MnCoPtNi [Pmmm] / DFT (PBE) (remark: doubtful) / density of states within about 0.2 eV of the Fermi level: 1.231 states/eV per atom / spin polarisation near the Fermi level: -8.46 %
Cd3AlGaSnO8 [Cm], -2% biaxial strain in the (010) plane / SCAN / calculated band gap: 1.10 eV
CsCuBr3 [P63/mmc] / PET-OMat-S (machine-learned potential) / formation energy: -1.03 eV/atom
Li2CuAlAs2 [R3m] / PET-OMat-S (machine-learned potential) / volume: 17.2 Å³/atom
YTe [P-6m2] / DFT (PBEsol) / density of states within about 0.2 eV of the Fermi level: 1.351 states/eV per atom / mean Fermi velocity: 2.686 10⁵ m/s
CrMoN2 [P3m1], ε_biax = -1.5% in the (0001) plane / r2SCAN meta-GGA / density of states within about 0.2 eV of the Fermi level: 0.480 states/eV per atom
Fe3Ge [Pm-3m], -0.5% uniaxial strain along [110] / DFT (PBE) / net magnetic moment: 1.57 μB/atom; vs expt.: unstrained Fe3Ge (cubic L1_2 (ε1), Pm-3m): saturation moment per atom 1.65 μB (0 K)
SiS2 [P42/mnm] / DFT (PBEsol) / calculated band gap: 0.00 eV
epsilon-FeSi-type NiSi / DFT (PBEsol) / density of states within about 0.2 eV of the Fermi level: 0.327 states/eV per atom
Ru4GeSi3 [R3] / DFT (PBEsol) / shear modulus (Hill average): 104.8 GPa / Young's modulus (Hill average): 271.7 GPa / elastic constant C11: 380.6 GPa / elastic constant C12: 154.3 GPa / elastic constant C13: 131.4 GPa
AlSb [F-43m], ε_biax = +1.5% in the (001) plane / GW (G0W0 from LDA) / calculated smallest direct gap: 1.959 eV; vs expt.: unstrained AlSb (F-43m): smallest direct gap 2.3 eV (300 K)
Zn2GaAl3O8 [Cm] / DFT-LDA / calculated band gap: 2.47 eV
Mg3Zn3S5Se [P3m1] / DFT (PBEsol) / volume: 21.4 Å³/atom
ScInGaN3 [P3m1] / DFT (PBE) (remark: doubtful) / static dielectric constant: 13.5
HfSi2O6 [C222] / HSEsol / calculated smallest direct gap: 6.819 eV
Lu3Pt2CoBi3 [Imm2] / PET-OMat-S (machine-learned potential) / bulk modulus: 87 GPa